First-principles data

[DFT-r2SCAN] HfVTiO₆ [No. 156]: density of states within about 0.2 eV of the Fermi level = 0.282 states/eV per atom, spin polarisation near the Fermi level = 100 %, largest spin moment on one atom = 1.087 μB